Computed values

SSeW, bromine replacing sulfur in a sheet, 1 out of 12
functional: revTPSS
remark: doubtful
work function: 3.94 eV